Computed values

B3LYP-D3(BJ) run on B(iPr)(N(C)CC(F)(F)F)2, 450 °C finished: oxide-surface reaction energy = -0.72 eV
Our DFT code (PBE-D3) run on SiF3(NHMe), 200 °C finished: oxide-surface reaction energy = -0.50 eV, log₁₀(selectivity for oxide) = 1.62, log10 hole-coating exposure (Pa·s) = 6.10, log10 of the fractional coverage θ on the less reactive surface = -1.15
B3LYP-D3(BJ) run on BCl3, 150 °C finished: oxide-surface reaction energy = -0.72 eV
B3LYP-D3(BJ) run on tris(dimethylamino)methylsilane at 400 °C finished: oxide-surface reaction energy = -0.87 eV
B3LYP-D3(BJ) run on Ge(OMe)(N1CCC1)3, 100 °C finished: oxide-surface reaction energy = -0.51 eV
Our DFT code (PBE-D3) run on B(isopropyl)Cl2 at a process temperature of 100 °C finished: oxide-surface reaction energy = -0.51 eV, log₁₀(selectivity for oxide) = -4.45, log10 hole-coating exposure (Pa·s) = 1.30, log10 of the fractional coverage θ on the less reactive surface = -2.14
PySCF (B3LYP, small basis) run on B(SMe)3 at 120 °C finished: oxide-surface reaction energy = -0.50 eV, log₁₀(selectivity for oxide) = 0.06
B3LYP-D3(BJ) run on BMe(SMe)2, 350 °C finished: oxide-surface reaction energy = -0.56 eV